Computed values

Compound, Symmetry, System, Functional, Remark, Formation energy [eV], experiment
rhombohedral graphite (C), R-3m, "neutral point defect Va_C, 32-atom cell, from the pure elements", PBEsol, doubtful: it includes the strain energy of another functional's geometry, 8.1, "C (graphite, P63/mmc): vacancy formation energy = 7 eV (for C)"
Pt2SSe2Te, Cm, "neutral Te-on-Pt antisite (next to 1 S, 3 Se and 2 Te), 36-atom cell, from the pure elements", PBEsol, doubtful, 1.8, -
InGaSe2, P-6m2, "neutral point defect F_i, 32-atom cell, from the pure elements", PBE+D3(BJ), -, -2.4, -
MgCdSSe, P3m1, "neutral Mg vacancy, 36-atom cell, from the pure elements", rev-vdW-DF2, doubtful: it includes the strain energy of another functional's geometry, 5.2, -
In6PAs4Sb, Pm, "neutral point defect In_As (site 1 of 4), 24-atom cell, from the pure elements", r²SCAN, doubtful, 2.0, -
Mg3Zn3S5Se, P3m1, "neutral point defect Va_Zn (next to 4 S), 36-atom cell, from the pure elements", PBE, -, 4.1, -
6H-SiC, P63mc, "neutral C vacancy (site 2 of 3), 48-atom cell, C-rich", PET-OMAD-S (machine-learned potential), -, 3.3, -
TaWMoN3, R3, "neutral point defect Ta_Mo, 24-atom cell, from the pure elements", PBE, -, -1.7, -
stannite Cu2CdSnSe4, -, "neutral point defect Va_Se, 32-atom cell, from the pure elements", r²SCAN, doubtful: it includes the strain energy of another functional's geometry, 1.7, -
CuAlCr4S8, I-4m2, "neutral Cu-on-S antisite (next to 1 Al and 3 Cr), 28-atom cell, from the pure elements", r²SCAN, doubtful: it includes the strain energy of another functional's geometry, 4.6, -
Pt3Cd, Pm-3m, "neutral point defect C_i, 32-atom cell, Pt-rich", LAK, doubtful: it includes the strain energy of another functional's geometry, 1.4, -
Al6N5P, Cm, "neutral point defect Va_Al (site 1 of 6), 36-atom cell, from the pure elements", PET-OMat-S (machine-learned potential), -, 1.7, -
Mn2Pt3Ni3, P4mm, "neutral point defect Ni_Pt (next to 4 Mn, 4 Ni and 4 Pt), 32-atom cell, from the pure elements", MACE-MPA-0 (machine-learned potential), -, 0.6, -
GaAlSb2, C2/m, "neutral H interstitial, 32-atom cell, from the pure elements", r²SCAN, -, 0.6, -
Si3CGe2, P3m1, "neutral point defect Va_C, 24-atom cell, from the pure elements", PBEsol, -, -1.4, -
Li5Cl4Br, I4/mmm, "neutral Li vacancy (next to 6 Cl), 50-atom cell, from the pure elements", PBE, doubtful: it includes the strain energy of another functional's geometry, 4.6, -
KO3Br, R3m, "neutral point defect Va_K, 45-atom cell, from the pure elements", PBE, -, 5.1, -
ScIrAs, P31m, "neutral As vacancy (next to 6 Ir and 3 Sc), 27-atom cell, from the pure elements", r²SCAN, doubtful: it includes the strain energy of another functional's geometry, 0.2, -
TiWAl6, C2/m, "neutral point defect W_Al (next to 8 Al, 1 Ti and 3 W), 24-atom cell, from the pure elements", r²SCAN, -, 2.3, -
HfPtSe2Te2, P3m1, "neutral point defect Te_i, 24-atom cell, from the pure elements", PET-OMat-S (machine-learned potential), doubtful: it includes the strain energy of another functional's geometry, 2.2, -
WNb3S7Se, P3m1, "neutral point defect Va_S (site 3 of 7), 36-atom cell, from the pure elements", PBE+D3(BJ), -, 2.8, -
InGa2AlO6, Cm, "neutral point defect Li_i, 30-atom cell, from the pure elements", RPBE, doubtful: it includes the strain energy of another functional's geometry, 0.4, -
Sb2Se2Te, R3m, "neutral point defect Sb_Te, under +2% of biaxial strain in the (0001) plane, 35-atom cell, from the pure elements", PET-OMat-S+D3(BJ) (machine-learned potential), -, 0.5, -
ZrTiS4, P21/m, "neutral point defect Va_S (next to 1 Ti and 2 Zr), 24-atom cell, from the pure elements", PBEsol, -, 2.3, -